First-principles data

Compound; Case; Theory; Remark; log10(k_rev/s⁻¹) with zero-point energy correction at 125 °C; log10(k_rev/s⁻¹) with zero-point energy correction at 400 °C
near-interface Si dangling bond with two Si and one Ge back-bonds at SiO₂ on Si-strained Si₀.₅Ge₀.₅(001); 0.8 Å into the Si0.5Ge0.5 from interface 2, total charge +1, reaction: Si-H + H on an anion → bare Si + H2; HISS + transition-state theory with a kT/h prefactor; "one path at one site in one model; the H2 is bound to the site; the same calculation in HSE06 missed its lab check"; 8.6; 10.6
near-interfacial Ge DB with three back bonds to Si in a stack of SiO₂ on strain-relaxed (001) Si₀.₇₅Ge₀.₂₅; 0.5 Å into the Si0.75Ge0.25 from interface 2, total charge 0, reaction: Ge• + HF → Ge-F + H; RPBE + transition-state theory with a kT/h prefactor; "one path at one site in one model; the released atom ends up bonded, not free; the products have a lower arrangement; not checked against measurements"; -0.9; 5.0